Relaxed structures from a DFT study of these cases:
- an O vacancy with 2 La in place of 2 Hf beside it near the interface of amorphous HfO2 on amorphous InGaZnO4
- an O vacancy near the interface of amorphous HfO2 on amorphous InGaZnO4

They can include metastable forms and reference structures, such as a clean host or a free molecule. Learned potentials proposed many of the starting structures, and made any amorphous part.

A periodic cell (Ga20Hf38In20La2O159Zn20, charge +3, net moment 1 μB), relaxed in r2SCAN:
259
Lattice="11 0 0 0 11 0 0 0 26.3517" pbc="T T T"
O 7.865 0.982 0.151
O 6.066 8.388 0.15
In 1.727 9.294 0.258
O 5.189 0.097 0.496
O 4.366 5.734 0.479
O 3.441 8.267 0.711
Ga 0.85 4.339 0.768
In 9.534 2.176 0.935
O 10.331 5.572 0.898
Zn 5.195 2.035 1.041
O 0.219 7.934 1.143
Zn 6.936 7.441 1.629
O 7.581 9.798 1.605
O 7.161 5.4 1.714
In 4.829 9.563 1.833
In 1.867 1.045 1.92
In 9.713 9.575 1.866
O 0.766 10.276 1.881
Zn 7.233 0.613 2.046
O 0.725 2.838 2.027
O 1.817 5.37 2.035
O 3.64 2.156 2.225
Ga 8.979 5.505 2.263
In 3.627 6.597 2.272
O 8.758 7.473 2.252
O 6.654 2.41 2.351
Ga 0.654 6.789 2.523
O 9.229 0.816 2.644
O 9.21 3.659 2.681
O 5.352 7.757 2.816
Zn 2.923 3.769 2.932
O 3.228 10.451 2.875
Zn 6.204 4.191 2.973
O 1.991 7.836 3.173
O 5.883 10.919 3.375
O 4.498 4.856 3.479
O 10.42 5.955 3.649
Ga 1.64 9.628 3.602
Zn 4.221 0.947 3.733
In 0.09 3.865 3.823
Zn 8.185 2.447 3.916
O 10.297 9.289 3.926
O 1.222 0.617 4.104
O 7.647 6.006 4.508
In 9.101 7.621 4.526
In 10.19 0.365 4.6
O 1.973 4.001 4.621
In 5.772 7.208 4.791
Ga 6.841 10.397 4.841
O 6.749 3.295 5.003
O 3.662 6.804 4.955
O 7.279 8.671 4.989
O 8.161 0.699 5.227
O 10.165 2.63 5.193
O 3.728 1.756 5.395
O 2.059 9.438 5.463
In 3.648 4.789 5.57
Ga 7.262 4.831 5.875
In 2.013 0.639 6.098
Zn 5.417 2.177 6.059
Ga 2.982 7.995 6.131
O 5.96 0.088 6.324
O 5.634 5.599 6.321
O 9.908 7.537 6.47
O 10.949 10.749 6.493
O 4.749 8.462 6.713
Zn 0.386 8.806 6.764
Ga 10.614 3.058 6.938
Ga 7.727 0.98 7.081
O 0.073 4.769 7.398
O 8.35 4.884 7.357
O 1.818 7.428 7.418
Ga 4.864 10.136 7.462
O 0.981 1.928 7.609
O 3.279 4.457 7.588
Ga 9.766 6.102 7.558
O 6.438 2.242 7.697
Zn 5.546 6.952 7.727
O 3.147 10.759 7.712
O 9.168 2.167 7.753
Zn 1.737 5.593 8.075
O 8.444 10.603 8.069
In 10.391 0.403 8.43
O 7.21 7.234 8.654
O 0.592 9.556 8.819
In 7.788 3.474 8.89
O 5.734 10.408 9.057
Zn 2.015 2.267 9.159
In 7.61 9.142 9.215
Ga 2.365 10.007 9.238
Ga 4.198 4.508 9.259
O 4.516 6.422 9.256
O 10.264 6.68 9.294
Zn 5.49 1.401 9.394
O 3.938 2.628 9.552
O 6.095 4.457 9.969
Ga 10.91 8.326 10.035
O 3.636 8.898 9.952
O 2.397 5.384 10.072
O 7.144 1.932 10.244
O 2.168 0.454 10.307
O 10.095 0.969 10.393
O 9.021 3.961 10.532
In 6.344 6.566 10.531
Ga 3.14 7.135 10.48
O 9.295 9.043 10.574
Ga 9.649 5.68 10.732
O 1.333 2.745 10.941
Ga 4.98 9.805 10.939
O 1.405 7.899 11.037
O 6.519 8.739 11.042
O 5.076 0.631 11.316
In 8.308 0.62 11.306
Zn 0.634 0.568 11.532
In 3.377 1.825 11.578
Ga 1.714 4.41 11.602
O 8.206 6.424 11.578
Zn 6.774 3.331 11.659
O 0.017 5.21 11.855
O 4.532 6.837 11.851
O 3.522 3.926 12.044
In 9.916 3.182 12.337
In 8.607 8.437 12.525
O 0.298 9.927 12.546
O 4.379 9.555 12.744
O 7.947 2.162 12.815
Ga 4.442 5.272 12.786
Ga 1.054 8.298 12.927
O 6.18 4.576 13.022
O 8.099 10.483 12.975
O 10.796 1.522 13.171
O 10.39 7.466 13.328
O 2.711 1.004 13.364
O 2.008 6.69 13.418
Zn 5.559 8.265 13.442
O 1.214 3.909 13.542
Zn 7.831 5.746 13.596
O 7.228 7.574 13.784
O 9.444 4.535 13.9
Zn 10.313 10.68 13.954
Hf 0.218 5.7 14.083
Zn 3.243 10.279 14.136
Hf 1.417 2.12 14.423
Hf 7.466 0.957 14.531
O 4.222 5.524 14.591
O 1.891 8.859 14.702
O 5.67 2.281 15.033
Hf 5.681 4.254 15.218
Hf 2.969 7.093 15.245
O 4.74 8.15 15.24
O 8.991 10.843 15.356
O 0.723 0.29 15.516
O 7.418 5.14 15.523
O 6.062 10.849 15.453
O 8.451 2.305 15.677
O 2.854 2.603 15.796
O 1.626 5.633 15.796
O 0.097 2.763 15.914
O 10.168 6.003 15.86
Hf 9.256 4.173 16.116
O 3.523 10.575 16.089
Hf 4.446 1.284 16.412
Hf 10.008 1.122 16.552
Hf 5.652 9.289 16.672
Hf 1.274 9.696 16.739
O 7.433 8.46 16.874
O 5.223 4.563 17.073
O 2.315 7.824 17.124
O 10.756 8.267 17.097
Hf 0.549 6.405 17.4
Hf 1.756 3.351 17.477
O 10.892 4.34 17.607
La 6.889 6.294 17.706
O 10.538 10.628 17.811
O 5.786 1.129 17.949
O 8.34 4.403 17.857
O 4.9 7.729 17.899
O 3.394 2.089 18.141
Hf 9.051 8.945 18.116
O 9.39 1.958 18.29
O 2.239 10.274 18.366
O 2.104 5.122 18.559
O 5.151 9.957 18.621
O 8.011 10.582 18.675
O 1.006 2.122 18.805
La 5.313 3.254 19.017
Hf 3.407 8.535 19.097
O 8.317 7.377 19.159
Hf 9.829 3.745 19.258
O 10.596 6.111 19.296
Hf 9.713 0.453 19.717
Hf 2.568 0.876 19.715
O 1.598 7.803 19.747
Hf 6.412 0.275 19.942
O 10.047 9.221 19.948
O 6.98 2.325 20.325
O 4.549 1.281 20.445
O 8.458 4.774 20.366
Hf 1.366 5.782 20.372
O 0.586 0.269 20.709
O 4.185 7.518 20.71
O 3.005 9.954 20.659
O 9.689 2.257 20.809
O 0.332 4.121 20.796
O 4.317 4.097 20.849
Hf 9.239 6.599 20.848
O 8.209 0.138 21.075
Hf 0.734 9.187 21.115
O 2.317 2.156 21.385
O 6.024 9.905 21.518
Hf 7.623 3.546 21.815
O 0.069 7.064 21.757
Hf 0.408 2.292 21.887
O 7.99 7.769 21.897
Hf 4.466 5.792 21.951
O 6.443 5.276 22.124
O 2.381 5.889 22.096
Hf 4.134 2.375 22.343
Hf 4.156 9.278 22.314
Hf 7.967 9.715 22.456
O 2.078 8.693 22.649
O 10.118 9.551 22.63
O 8.854 5.393 22.807
O 4.04 0.261 22.871
O 6.165 2.527 22.967
O 5.087 7.451 23.189
O 4.061 4.285 23.334
O 8.727 2.796 23.352
O 0.602 0.826 23.492
Hf 7.236 6.66 23.539
Hf 1.431 6.999 23.505
O 0.411 3.404 23.57
O 8.508 0.052 24.112
O 7.294 8.686 24.161
O 3.248 2.112 24.33
Hf 9.678 4.373 24.406
Hf 10.418 10.433 24.44
O 6.118 0.283 24.582
Hf 7.285 1.972 24.619
O 0.018 6.023 24.625
O 3.94 9.294 24.562
O 2.915 6.393 24.725
Hf 4.112 0.264 24.916
O 5.859 5.8 24.883
O 0.564 8.623 24.938
Hf 1.2 2.066 25.031
O 8.466 6.26 25.229
Hf 3.986 4.339 25.301
Hf 4.556 7.423 25.358
O 8.235 3.531 25.707
O 5.549 3.049 25.782
Hf 7.256 9.987 25.784
Hf 10.094 7.248 25.928
O 10.787 0.806 25.98
O 10.748 3.333 25.962
O 9.276 9.239 26.006
O 2.257 3.674 26.097
O 2.371 0.376 26.152
Zn 6.866 4.821 26.246

A periodic cell (Ga20Hf38In20La2O159Zn20, charge +4), relaxed in r2SCAN:
259
Lattice="11 0 0 0 11 0 0 0 26.3517" pbc="T T T"
O 7.902 1.025 0.148
O 6.059 8.432 0.147
In 1.745 9.306 0.295
O 4.42 5.747 0.436
O 5.182 0.181 0.531
O 3.465 8.268 0.687
Ga 0.827 4.381 0.764
O 10.309 5.58 0.869
In 9.563 2.194 0.978
Zn 5.194 2.123 1.069
O 0.226 7.942 1.163
Zn 6.962 7.514 1.639
O 7.595 9.819 1.593
O 7.156 5.437 1.714
In 4.836 9.594 1.821
In 1.859 1.076 1.94
In 9.719 9.592 1.881
O 0.767 10.303 1.881
Zn 7.236 0.639 2.023
O 0.71 2.872 2.018
O 1.832 5.412 2.007
O 3.632 2.189 2.231
In 3.662 6.607 2.248
O 8.773 7.489 2.246
O 6.702 2.453 2.313
Ga 8.983 5.53 2.258
Ga 0.69 6.825 2.557
O 9.239 0.832 2.661
O 9.212 3.687 2.693
O 5.362 7.79 2.804
Zn 2.914 3.81 2.906
O 3.23 10.477 2.858
Zn 6.244 4.213 3.01
O 2.033 7.884 3.151
O 5.887 10.968 3.34
O 4.512 4.868 3.44
O 10.436 5.98 3.641
Ga 1.651 9.66 3.62
Zn 4.207 0.961 3.744
In 0.083 3.887 3.843
O 10.318 9.294 3.929
Zn 8.224 2.448 3.952
O 1.229 0.629 4.118
O 7.654 6.027 4.491
In 9.112 7.636 4.541
In 10.201 0.363 4.629
O 1.974 4.045 4.589
In 5.767 7.247 4.787
Ga 6.851 10.427 4.804
O 6.733 3.326 4.946
O 3.653 6.801 4.921
O 7.291 8.7 4.941
O 8.171 0.714 5.225
O 10.159 2.636 5.2
O 3.697 1.781 5.391
In 3.662 4.792 5.547
O 2.079 9.455 5.469
Ga 7.258 4.847 5.853
In 2.014 0.645 6.146
Zn 5.395 2.187 6.051
Ga 2.98 7.988 6.111
O 5.925 0.122 6.239
O 5.631 5.614 6.287
O 9.917 7.548 6.477
O 10.968 10.749 6.51
O 4.758 8.472 6.64
Zn 0.406 8.813 6.8
Ga 10.594 3.051 6.961
Ga 7.707 0.967 7.092
O 8.332 4.892 7.339
O 0.059 4.772 7.372
O 1.818 7.414 7.4
Ga 4.871 10.147 7.403
O 3.268 4.399 7.543
Ga 9.752 6.101 7.55
O 0.964 1.933 7.645
O 6.437 2.256 7.647
Zn 5.544 6.972 7.692
O 9.155 2.168 7.777
O 3.154 10.737 7.75
Zn 1.741 5.562 8.024
O 8.467 10.58 8.028
In 10.383 0.399 8.454
O 7.166 7.256 8.671
In 7.723 3.479 8.854
O 0.638 9.584 8.856
O 5.793 10.417 8.928
O 4.413 6.451 9.128
Zn 1.938 2.304 9.244
Ga 4.168 4.5 9.213
In 7.533 9.185 9.21
O 10.185 6.673 9.293
Ga 2.425 10.047 9.33
Zn 5.417 1.281 9.456
O 3.889 2.62 9.603
O 6.031 4.495 9.92
O 2.376 5.316 10.031
Ga 10.869 8.323 9.991
O 7.067 1.959 10.23
O 3.626 8.944 10.18
O 2.132 0.522 10.355
O 10.027 0.941 10.426
Ga 3.089 7.109 10.414
In 6.244 6.603 10.504
O 8.885 3.986 10.565
O 9.263 9.04 10.553
Ga 9.558 5.699 10.741
O 1.057 2.8 10.946
O 1.342 7.831 10.985
O 6.527 8.749 11.092
In 8.203 0.617 11.28
O 5.048 0.482 11.377
Ga 4.915 9.636 11.42
Zn 0.583 0.55 11.552
In 3.451 1.78 11.609
Zn 6.824 3.382 11.612
Ga 1.661 4.413 11.572
O 8.1 6.414 11.608
O 4.446 6.714 11.699
O 10.963 5.248 11.828
O 3.404 3.854 12.133
In 9.991 3.154 12.226
In 8.478 8.42 12.455
O 0.389 9.921 12.605
Ga 4.398 5.245 12.721
O 7.899 2.136 12.811
Ga 1.01 8.224 12.866
O 6.134 4.537 12.996
O 8.101 10.476 12.973
O 10.701 1.47 13.199
O 4.421 9.222 13.165
O 10.316 7.468 13.289
O 2.64 1.004 13.353
O 1.954 6.635 13.369
O 1.076 3.877 13.537
Zn 7.778 5.745 13.573
O 9.387 4.499 13.857
O 7.246 7.603 13.909
Zn 10.209 10.601 13.919
Hf 0.13 5.697 14.032
Zn 3.084 10.246 14.046
Hf 1.308 2.096 14.397
Zn 5.879 8.797 14.358
Hf 7.413 0.977 14.479
O 4.237 5.544 14.533
O 1.856 8.757 14.75
O 5.601 2.179 14.979
Hf 5.633 4.195 15.16
Hf 2.935 7.019 15.226
O 6.082 10.56 15.341
O 8.898 10.832 15.362
O 0.632 0.245 15.504
O 7.366 5.094 15.471
O 8.376 2.279 15.686
O 1.612 5.623 15.739
O 2.766 2.639 15.774
O 0.03 2.719 15.938
O 10.14 5.963 15.853
O 4.915 7.634 15.936
O 3.283 10.647 15.973
Hf 9.202 4.144 16.093
Hf 4.263 1.27 16.325
Hf 9.955 1.061 16.544
Hf 1.355 9.699 16.688
O 7.698 8.487 16.867
O 5.217 4.533 17.026
O 10.853 8.23 17.071
O 2.409 7.76 17.156
O 4.998 8.307 17.24
Hf 6.381 9.968 17.306
Hf 0.562 6.348 17.364
Hf 1.716 3.306 17.486
La 6.823 6.396 17.527
O 10.852 4.311 17.623
O 5.78 0.956 17.683
O 8.273 4.404 17.835
O 10.535 10.589 17.835
O 3.418 2.061 18.117
Hf 9.233 8.796 18.173
O 9.339 1.889 18.307
O 2.334 10.264 18.345
O 2.077 5.089 18.5
O 7.93 10.469 18.605
O 1.011 2.044 18.798
La 5.457 3.145 18.915
Hf 3.518 8.512 18.991
O 8.289 7.287 19.148
O 5.316 9.72 19.066
Hf 9.789 3.68 19.241
O 10.642 6.226 19.262
Hf 9.779 0.409 19.727
Hf 2.594 0.832 19.708
O 1.69 7.843 19.771
O 10.069 9.194 20.01
O 4.298 6.983 20.077
Hf 6.359 0.177 20.184
Hf 1.417 5.819 20.318
O 4.583 1.224 20.434
O 7.024 2.269 20.363
O 8.496 4.726 20.372
O 0.654 0.22 20.682
O 0.335 4.149 20.73
O 3.072 9.857 20.684
O 9.752 2.196 20.808
O 4.476 3.974 20.801
Hf 9.268 6.564 20.835
O 8.258 0.034 21.046
Hf 0.822 9.153 21.123
O 2.351 2.165 21.355
O 0.12 7.054 21.746
Hf 7.616 3.548 21.831
Hf 4.53 5.785 21.76
O 6.053 9.964 21.77
Hf 0.453 2.345 21.883
O 8.046 7.768 21.892
O 2.459 5.939 22.031
O 6.48 5.288 22.128
Hf 4.16 2.452 22.324
Hf 4.128 9.419 22.459
Hf 8.076 9.69 22.52
O 2.1 8.712 22.708
O 10.18 9.538 22.674
O 8.887 5.401 22.783
O 4.009 0.358 22.934
O 6.172 2.53 22.984
O 4.97 7.493 23.018
O 4.069 4.33 23.252
O 8.736 2.813 23.363
O 0.628 0.868 23.488
Hf 7.28 6.662 23.516
Hf 1.466 6.974 23.487
O 0.431 3.452 23.555
O 8.548 0.034 24.132
O 7.271 8.672 24.168
O 3.274 2.221 24.372
Hf 9.669 4.417 24.424
Hf 10.481 10.45 24.466
O 6.139 0.322 24.63
O 0.054 6.038 24.625
O 3.978 9.381 24.607
Hf 7.299 2.019 24.651
O 2.937 6.386 24.728
O 5.865 5.879 24.827
Hf 4.131 0.377 24.99
Hf 1.197 2.112 25.034
O 0.606 8.637 24.963
Hf 3.939 4.369 25.225
O 8.507 6.294 25.181
Hf 4.572 7.461 25.322
O 8.187 3.619 25.689
O 5.536 3.106 25.779
Hf 7.295 10 25.783
Hf 10.127 7.272 25.927
O 10.811 0.832 25.992
O 10.721 3.343 25.952
O 9.302 9.251 26.003
O 2.223 3.743 26.075
O 2.377 0.419 26.163
Zn 6.766 4.855 26.265

A periodic cell (Ga20Hf38In20La2O159Zn20, charge +1, net moment 1 μB), relaxed in r2SCAN:
259
Lattice="11 0 0 0 11 0 0 0 26.3517" pbc="T T T"
O 6.022 8.38 0.049
O 7.886 1.024 0.098
In 1.695 9.29 0.29
O 4.314 5.708 0.431
O 5.17 0.086 0.534
Ga 0.837 4.34 0.742
O 3.417 8.261 0.735
O 10.319 5.557 0.833
In 9.525 2.152 0.935
Zn 5.223 2.046 1.05
O 0.207 7.929 1.142
Zn 6.971 7.447 1.505
O 7.561 9.749 1.569
O 7.151 5.384 1.659
In 1.86 1.032 1.949
In 4.859 9.544 1.875
In 9.662 9.576 1.881
O 0.726 10.281 1.884
O 0.729 2.838 1.997
O 1.805 5.367 2.01
Zn 7.252 0.586 2.093
O 3.634 2.141 2.22
Ga 8.962 5.492 2.215
In 3.619 6.578 2.26
O 8.773 7.437 2.255
O 6.622 2.405 2.388
Ga 0.645 6.782 2.518
O 9.258 0.814 2.647
O 9.206 3.647 2.649
O 5.375 7.704 2.761
Zn 2.919 3.755 2.913
Zn 6.192 4.202 2.923
O 3.198 10.428 2.855
O 1.977 7.824 3.176
O 5.827 10.851 3.422
O 4.487 4.856 3.456
O 10.428 5.923 3.628
Ga 1.611 9.616 3.598
Zn 4.215 0.927 3.734
In 0.083 3.852 3.801
Zn 8.136 2.442 3.877
O 10.307 9.284 3.932
O 1.22 0.625 4.106
O 7.656 5.979 4.489
In 9.106 7.597 4.494
In 10.186 0.373 4.601
O 1.97 4.007 4.596
In 5.791 7.188 4.742
O 3.674 6.812 4.931
Ga 6.835 10.376 4.853
O 6.749 3.281 5.02
O 7.29 8.649 4.991
O 8.159 0.688 5.216
O 10.173 2.633 5.19
O 3.722 1.751 5.396
In 3.652 4.793 5.541
O 2.054 9.437 5.454
Ga 7.265 4.817 5.867
In 2.017 0.635 6.102
Zn 5.414 2.167 6.065
Ga 2.995 8.001 6.113
O 5.969 0.098 6.324
O 5.642 5.606 6.296
O 9.928 7.531 6.437
O 10.959 10.76 6.491
O 4.755 8.477 6.68
Zn 0.393 8.814 6.75
Ga 10.625 3.062 6.931
Ga 7.732 0.982 7.075
O 8.355 4.899 7.349
O 0.083 4.774 7.389
O 1.828 7.433 7.399
Ga 9.776 6.108 7.538
Ga 4.878 10.137 7.463
O 0.989 1.934 7.611
O 3.278 4.456 7.55
O 9.185 2.172 7.748
O 6.46 2.254 7.686
Zn 5.57 6.977 7.688
O 3.153 10.745 7.709
O 8.472 10.601 8.043
Zn 1.751 5.6 8.058
In 10.399 0.414 8.437
O 7.212 7.265 8.646
O 0.612 9.575 8.813
In 7.795 3.478 8.881
O 5.776 10.396 9.019
Zn 2.026 2.285 9.158
Ga 4.216 4.516 9.214
O 4.505 6.434 9.184
In 7.584 9.182 9.218
O 10.268 6.701 9.269
Ga 2.396 10.007 9.253
Zn 5.508 1.37 9.408
O 3.938 2.652 9.527
O 6.1 4.474 9.939
Ga 10.909 8.345 10.017
O 3.673 8.919 9.986
O 2.408 5.382 10.052
O 7.184 1.953 10.242
O 2.173 0.472 10.296
O 10.08 0.962 10.411
O 9.067 3.969 10.493
In 6.336 6.585 10.501
Ga 3.159 7.141 10.45
O 9.297 9.057 10.57
Ga 9.661 5.693 10.703
O 1.292 2.751 10.931
O 1.413 7.916 10.998
O 6.549 8.769 11.07
Ga 4.963 9.807 11.112
O 5.1 0.64 11.286
In 8.285 0.61 11.328
Zn 0.643 0.584 11.52
In 3.43 1.808 11.549
O 8.206 6.419 11.544
Ga 1.726 4.409 11.576
Zn 6.768 3.297 11.652
O 0.031 5.236 11.829
O 4.543 6.769 11.768
O 3.519 3.895 12.05
In 9.947 3.174 12.292
In 8.578 8.425 12.502
O 0.334 9.955 12.547
Ga 4.451 5.255 12.749
O 7.979 2.158 12.833
O 4.337 9.392 12.813
Ga 1.081 8.319 12.894
O 6.192 4.561 12.993
O 8.145 10.487 13.031
O 10.815 1.527 13.185
O 2.753 1.005 13.349
O 10.402 7.493 13.289
O 2.016 6.716 13.375
O 1.228 3.923 13.501
Zn 7.854 5.707 13.542
Zn 5.595 8.234 13.566
O 7.275 7.529 13.815
O 9.46 4.519 13.88
Hf 0.208 5.717 14.034
Zn 10.325 10.672 13.955
Zn 3.292 10.282 14.13
Hf 1.456 2.132 14.364
Hf 7.522 0.97 14.575
O 4.245 5.549 14.557
O 1.9 8.893 14.693
O 5.714 2.295 14.906
Hf 5.672 4.25 15.184
Hf 2.967 7.128 15.211
O 4.737 8.143 15.353
O 9.065 10.859 15.419
O 0.788 0.341 15.536
O 7.418 5.108 15.495
O 8.503 2.321 15.713
O 2.926 2.655 15.745
O 1.596 5.643 15.704
O 6.139 10.971 15.657
O 10.137 6.037 15.818
O 0.159 2.83 15.853
Hf 9.246 4.217 16.149
O 3.599 10.611 16.104
Hf 4.533 1.363 16.361
Hf 10.106 1.19 16.558
Hf 1.325 9.715 16.734
O 7.375 8.626 16.819
Hf 5.523 9.362 16.787
O 10.747 8.356 17.026
O 5.252 4.493 17.059
O 2.283 7.84 17.058
Hf 1.765 3.48 17.306
Hf 0.549 6.458 17.33
La 6.845 6.404 17.525
O 10.893 4.368 17.555
O 5.804 1.542 17.947
O 8.376 4.565 17.931
O 10.558 10.697 17.858
O 4.91 7.698 17.952
Hf 9.03 9.092 17.952
O 3.595 2.044 18.143
O 9.564 2.101 18.29
O 2.1 5.224 18.265
O 2.258 10.259 18.392
O 1.279 2.106 18.609
O 8.014 10.735 18.614
O 5.081 10.13 18.701
O 8.354 7.451 18.918
La 5.266 3.584 19.216
O 10.749 6.13 19.245
Hf 3.561 8.616 19.154
Hf 9.897 3.955 19.312
Hf 9.7 0.58 19.694
Hf 2.66 0.886 19.69
O 1.746 7.824 19.786
Hf 6.395 0.373 19.89
O 10.019 9.093 19.932
O 7.066 2.422 20.203
O 3.63 4.982 20.256
Hf 1.66 5.736 20.272
O 4.631 1.444 20.516
O 0.577 0.339 20.629
O 8.776 5.008 20.635
Hf 9.375 7.001 20.599
O 0.575 4.086 20.675
O 3.013 10.062 20.721
O 9.746 2.382 20.782
O 4.286 7.751 20.84
O 8.224 0.203 21.034
Hf 0.829 9.223 21.07
O 6.105 4.862 21.326
O 2.413 2.149 21.392
O 6.048 10.006 21.531
O 0.086 7.203 21.73
Hf 7.664 3.572 21.75
Hf 0.482 2.325 21.859
Hf 4.423 5.839 21.874
O 8.021 7.718 21.949
O 2.369 6.016 22.153
Hf 4.191 9.265 22.347
Hf 7.997 9.747 22.405
Hf 4.197 2.182 22.474
O 10.141 9.619 22.577
O 2.075 8.766 22.655
O 6.233 2.501 22.931
O 4.05 0.238 22.96
O 4.06 4.201 23.146
O 8.251 5.175 23.196
O 5.144 7.455 23.207
O 8.851 2.696 23.284
O 0.664 0.844 23.471
O 0.467 3.423 23.544
Hf 1.337 7.074 23.481
Hf 7.189 6.823 23.724
O 8.527 0.095 24.055
O 7.331 8.831 24.129
O 3.314 2.106 24.424
Hf 9.674 4.263 24.354
Hf 10.427 10.45 24.409
O 10.786 6.085 24.468
O 6.111 0.314 24.623
Hf 7.388 1.924 24.569
O 3.913 9.268 24.587
O 2.827 6.391 24.7
O 5.76 5.724 24.799
O 0.562 8.641 24.935
Hf 4.123 0.207 25.03
Hf 1.211 2.049 25.04
Hf 3.967 4.307 25.181
Hf 4.464 7.382 25.396
O 8.25 6.617 25.471
O 8.226 3.551 25.643
O 5.515 3.096 25.805
Hf 7.274 10.024 25.829
O 10.805 0.805 25.945
O 10.73 3.303 25.941
Hf 10.051 7.278 25.932
O 2.228 3.714 26.033
O 9.312 9.312 25.985
O 2.358 0.371 26.182
Zn 6.793 4.768 26.212
